Compound; Space group; Functional; Volumetric mass density [g/cm^3]; Energy above the convex hull of competing phases [meV/atom]; Crystal binding energy relative to isolated atoms [eV atom⁻¹]; Density of states at the Fermi energy [per eV per atom]
Ca3Rh4Ga4 intermetallic; I-43m; r2SCAN; 6.15; 31; 4.32; 0.30